Nb₂TaMo₃W₃ [Cm] was studied in HSE06 (remark: doubtful: it includes the strain energy of another functional's geometry), where its energy of mixing from Nb2TaW6 and Nb2TaMo6 in the C2/m structure equals -3.756 meV/atom.